Simulation summary

r2SCAN run on CrVO4-type indium orthophosphate in Cmcm, no. 63 finished: theoretical density = 4.78 g/cc, energy above the lowest-energy combination of other phases = -60 meV atom⁻¹, cohesion energy = 5.11 eV atom⁻¹; vs measured: density = 4.9 g/cm³